First-principles data

Crystal & System & Theory & Remark & Result \\
\hline
gas-phase dissociation WO2(OH)(OtBu)⁺ → WO2(OtBu)⁺ + OH & - & ωB97M-V//ωB97X-D3(BJ) & not checked against measurements & dissociation energy at 0 K 3.71 eV \\
gaseous MoBr2(CO)2⁺ & doublet, cation of: dibromodicarbonylmolybdenum & ωB97X-D3(BJ) & - & C-Mo-C angle 96 degrees \\
OH-terminated a-MoO$_3$ (4.1 OH/nm²) as a model for molybdenum native oxide & bis(dimethylamino)dimethylsilane adsorbed, cell footprint 1.46 nm² & HSE06-D3(BJ)//r²SCAN+rVV10 & not checked against measurements; an electron probably moves on adsorption; one patch of a glass that a learned potential made; the adsorbed molecule is an ion & molecular adsorption energy (negative if bound) -0.89 eV \\
Ta-substituted In$_2$O$_3$ (Ia-3, 6.25% of the In sublattice, dopant concentration 1.9×10²¹ cm⁻³) & neutral dopant in a periodic supercell, site coordinated by 6 O, undoped r2SCAN lattice parameters, site symmetry 2, without SOC & TASK on r²SCAN geometries & not checked against measurements; another form is close in energy, and other methods may prefer it; its carriers just fill a band of the ordered array, and might be free in a random alloy & calculated mean energy of the impurity band in the gap (above the valence band edge) 0.07 eV; calculated bottom of the impurity band in the gap (above the valence band edge) -0.04 eV; calculated top of the impurity band in the gap (above the valence band edge) 0.16 eV; filling of the impurity band in the gap 100 %; share on Ta of the impurity band in the gap 0.0 %; share on Ta's neighbors of the impurity band in the gap 5 % \\
amorphous InGaZnO$_4$ & O atom (bonded to 2 In, 1 Ga and 1 Zn; 3.30 Å from the defect) at an O vacancy holding one H (charge -1; as H on metal; the missing O was bonded to 1 Ga and 3 Zn; nearest metals Zn at 1.8 Å, Zn at 1.9 Å, Zn at 2.0 Å, Ga at 3.0 Å and In at 3.3 Å) & HSE06 on r²SCAN geometries & such values missed their lab check; a learned potential made the glass; it may ionize in a larger cell; metals trap two of the electrons, and in HSE06 such forms are almost never as stable as charge +1 & quadrupole coupling C_Q of ¹⁷O 1.58 MHz \\
amorphous In-Ga-Zn oxide (In:Ga:Zn = 1:3:2) & O atom (bonded to 1 In and 2 Ga at 1.80 to 2.21 Å), defect-free, quenched sample 2 & LAK on r²SCAN geometries & such values missed their lab check; a learned potential made the glass & quadrupole coupling C_Q of ¹⁷O 5.14 MHz \\
reaction H$_2$SO$_4$ + Ge(OH)$_3$(OGe(OH)$_3$) → S(O)$_2$(OH)(OGe(OH)$_3$) + Ge(OH)$_4$ in water & solutes in molecular (undissociated) form, 1 M in pure water, implicit solvation only & DLPNO-CCSD(T)/CBS//B3LYP-D4 plus ωB97M-V/SMD solvation & checked against only a few measurements & Gibbs energy of reaction at 25 °C -1.0 kJ/mol \\
a shorted capacitor of polar (Pca21) Hf0.5Zr0.5O2 (001) between Si-ended CoSi2(001) electrodes & 16 cation planes thick, ordered alloy, fluorite-type CoSi2 strained to fit the film, abrupt single-domain model, polarization counted from cubic fluorite & TASK on r²SCAN+rVV10 geometries & the same calculation in r2SCAN+rVV10 missed its lab check; the electrode is strained by up to 5.1%; includes any change in the interface's bonding & change in the electron barrier on polarization switching (pointing away from the electrode minus toward it) -0.01 eV \\